Simulation summary

1. YAgGe2 [P4/mmm]: r2SCAN meta-GGA heat of formation -0.37 eV/atom
2. Ni₂Th₃B₂C₃ [I4/mmm, No. 139]: r2SCAN meta-GGA heat of formation -0.54 eV/atom